Simulation summary

Sn8Ge15ReO48 [P1], (11-1) surface by DFT-r2SCAN -> surface energy σ 0.83 J m⁻²
(101̄0) ZrNb₂Fe₉ surface [P3m1] by DFT-r2SCAN -> surface energy σ 2.47 J m⁻²
(221) inverse perovskite La₃InO surface by r2SCAN+rVV10 -> surface energy σ 1.23 J m⁻²
(0001) GdSiBr surface [P3̄m1] by r2SCAN+rVV10 -> surface energy σ 0.12 J m⁻²
(101) Ti₂CO surface [I4₁/amd] by DFT-r2SCAN -> surface energy σ 1.82 J m⁻²
(102) BaAg₂In₂ surface [Pnma] by DFT-r2SCAN -> surface energy σ 0.71 J m⁻²
(001) Ba₃Sc₂O₆ surface [I4/mmm] by DFT-r2SCAN -> surface energy σ 0.56 J m⁻²
(101̄) Au₂Ga₂TeS₃ surface [C2] by DFT-r2SCAN (remark: perhaps lowered by a distortion) -> surface energy σ 0.18 J m⁻²
(221) Ag₃PO₄ surface [P4̄3n] by DFT-r2SCAN (remark: may be polar) -> surface energy σ 0.60 J m⁻²
(210) Ta₅W₃ surface [P4/mmm] by r2SCAN+rVV10 -> surface energy σ 3.58 J m⁻²
(101) Ba₂Si₃O₈ surface [P2₁] by DFT-r2SCAN -> surface energy σ 0.99 J m⁻²
(010) Ag₂₄Sb₇NS₃₂ surface [Cm] by DFT-r2SCAN -> surface energy σ 0.39 J m⁻²
(211) cubic SrZrO₃ surface by r2SCAN+rVV10 -> surface energy σ 1.59 J m⁻²
(100) CuAu-ordered GaAs₀.₅P₀.₅ surface by r2SCAN+rVV10 -> surface energy σ 0.95 J m⁻²
(101̄4) trigonal GeSb₄Te₇ surface by DFT-r2SCAN -> surface energy σ 0.23 J m⁻²
(100) orthorhombic perovskite CaZrO₃ surface by r2SCAN+rVV10 -> surface energy σ 1.57 J m⁻²